First-principles data

* MoS2 [P6_3/mmc], 2H polytype, in shear on (10-10) along [-12-10], other stresses relaxed: optB88-vdW (remark: not checked against measurements; in r2SCAN+rVV10 an instability sets in before the peak) engineering shear strain at peak shear stress 21 %
* amorphous oxide of In and Zn in the atomic ratio 1:5, Zn atom (bonded to 4 O at 1.97 to 2.00 Å), defect-free, quenched sample 6: HSE06 on r2SCAN geometries (remark: such values missed their lab check; a learned potential made the glass) ⁶⁷Zn NMR quadrupolar coupling parameter C_Q 8.5 MHz
* GaF3(01-12) + 1 GaF3 unit, reaction Ga* + 3 F* + 3 SiBr4(g) → GaBr3(g) + 3 SiFBr3(g) at the added Ga atom (originally bonded to 6 F), 2.01 nm² cell: rev-vdW-DF2//r2SCAN+rVV10 (remark: r2SCAN+rVV10 missed its lab check on which materials etch) net reaction energy per atom removed -0.81 eV
* amorphous indium gallium zinc oxide with an atomic ratio of In:Ga:Zn = 3:2:1, O atom (bonded to 2 In and 1 Ga; 3.17 Å from the defect) at an O vacancy (charge +2; the missing O was bonded to 3 In and 1 Ga; nearest metals In at 2.3 Å, In at 2.4 Å, Ga at 2.4 Å, In at 2.5 Å and Ga at 3.7 Å): DFT-r2SCAN (remark: such values missed their lab check; a learned potential made the glass) ¹⁷O NMR quadrupolar coupling parameter C_Q 5.23 MHz, EFG asymmetry parameter η 0.77
* amorphous Ti48Si12O40, melt-quenched: DFT-PBEsol (remark: a learned potential made the glass) mass density ρ 4.38 g/cm^3
* pristine (010) facet of β-phase Ga2O3, Mo atom (bonded to 6 F, and to O of the surface) of intact adsorbed MoF6, coverage 0.73 per nm²: HSE06 ΔSCF on r2SCAN+rVV10 geometries (remark: not checked against measurements; the surface is metastable, as it has a lower form; partly dissociated, with a bond stretched by over 18%; at best metastable, as a reacted form is lower; a bond of the surface opens; less sure, as electrons probably drifted into a level that the hole pulls down; less sure for a transition metal in a compound) Mo 3d5/2 CLS relative to Mo coordinated to 6 F in an isolated MoF6 molecule -3.93 eV
* amorphous oxide of Ga and Zn in the atomic ratio 5:1, Ga atom (bonded to 4 O; 3.67 Å from the defect) at interstitial H (charge +1; as a hydroxyl; nearest metals Ga at 2.4 Å, Zn at 2.5 Å, Zn at 2.5 Å, Ga at 2.6 Å and Ga at 2.8 Å): LAK on r2SCAN geometries (remark: such values missed their lab check; a learned potential made the glass) ⁷¹Ga quadrupole coupling constant (C_Q) -19.9 MHz
* bare hexagonal La2O3(0001), C atom (bonded to H and 2 C, and to La of the surface) of intact adsorbed acetylacetone (enol), coverage 0.83 per nm²: r2SCAN on r2SCAN+rVV10 geometries (remark: at best metastable, as a reacted form is lower; a little less sure, as it converged slowly) Bader charge of C with the core hole (hole charge included) -1.25 e, Bader electrons gained by the adsorbate upon core-hole creation (overestimates the charge transfer) 0.22
* substrate-free ultrathin film of anatase-type TiO2 (parent space group I41/amd, (101) orientation, 6 cation layers), 2×1 cell, bare, doped with 1 N for O and 1 F for O per 39 Å² cell, dopants in the second cation layer: r2SCAN on r2SCAN+rVV10 geometries (remark: the same calculation in r2SCAN+rVV10 missed its lab check) segregation energy relative to the middle of the film (negative if favorable) -0.029 eV per N
* clean silver (111) surface, ordered monolayer of the carboxylic acid C12H24O2 (R-COOH → RCOO* + ½ H2, R = undecyl), 3.97 molecules per nm², 2 per cell: rev-vdW-DF2 (remark: this kind of calculation missed its lab check) coating thickness t (highest atom of the surface before coating to highest atom of the monolayer, H ignored) 12.3 Å
* InGaZnO4 (R3m) doped with boron to 7.7×10²⁰ atoms/cm³ (6.25% of the indium sites), crystal with Ga and Zn in separate layers, periodic array of neutral dopants, at the undoped r2SCAN lattice, site symmetry 3m: DFT-r2SCAN (remark: not checked against measurements; another form is close in energy, and other methods may prefer it) Δc/c upon cell relaxation 0.262 %, fractional change in lattice spacing normal to c if the supercell were relaxed -0.316 %, dopant-induced linear strain normalized to dopant density -1.61 Å^3, calculated strain-only band gap change ΔEg on doping 0.005 eV
* GaN, Pb at the Ga position, charge 0, spin 1/2, about C3v symmetry, nucleus: Ga with 4 N at 1.93 to 1.95 Å, 6.78 Å from the atom with the most spin, mean of 6 alike: DFT-HSE06 (remark: the isotropic part lacks core polarization) ⁶⁹Ga A-tensor eigenvalue of least magnitude 6.92 MHz, gallium-69 hyperfine parameter along the principal axis of second-strongest coupling 6.96 MHz, gallium-69 hyperfine parameter along the principal axis of strongest coupling 8.05 MHz
* interstitial O near the interface of amorphous Al2O3 on amorphous SiO2, 2.6 Å into the amorphous Al2O3 from interface 1, bonded to 1 Al + 1 Si at charge +1, bonded to 1 Al + 1 Si at charge -2: DFT-r2SCAN (remark: one site in one model; includes a wider rearrangement of the stack; the defect moves or rebonds away from this site; not converged with the cell's size; an unsure charge correction; its depth differs with its charge; the same calculation in HSE06 missed its lab check) U_eff = E(q+1) + E(q−1) − 2E(q) at q = -1 0.72 eV
* otherwise hydrogen-terminated Si(110) surface, band of the antisymmetric deformation of GeH3 bonded to Ge (mixed with the antisymmetric deformation of GeH3 bonded to Si; 2 modes per cell) at the reacting site after the step Ge2H6(g) → GeH3* + GeH3* (at two bonded surface atoms (bare Si and bare Ge)), 1.3 nm² cell: rev-vdW-DF2 (remark: the product may have lower forms) intensity-weighted harmonic frequency ΣI_iω_i/ΣI_i 838 1/cm
* bare m-ZrO2(-111) surface, intact adsorbed CF4, coverage 0.75 per nm²: r2SCAN on r2SCAN+rVV10 geometries adsorbate-induced vacuum level shift relative to the adsorbate-free surface -0.24 eV
* planar-constrained hexagonal h-AlN with 33.3% of the cations replaced by Y, clamped to the wurtzite phase's (0001) plane at +2% biaxial strain, one quasi-random Al32Y16N48 cell: DFT-r2SCAN (remark: not checked against measurements) lattice constant a 3.417 Å, lattice constant c 4.768 Å